First-principles data

- TiNiSi-type NiMnGe: DFT-HSE06 net magnetic moment μ 1.19 μ_B/atom
- trigonal cadmium mercury zinc sulfide CdHg2ZnS4 in P3m1: r2SCAN+rVV10 (remark: doubtful: it includes the strain energy of another functional's geometry) ΔHf -0.56 eV/atom
- BaAgP in P63/mmc, (11-20) surface, 6.6 Å film: r2SCAN+SOC γ_surf 0.87 J/m^2
- cubic TiPdZn2 intermetallic in F-43m, Ag_Pd defect, substitution level 1/8: r2SCAN+SOC average DOS within approximately ±0.4 eV of the Fermi level 0.413 states/eV per atom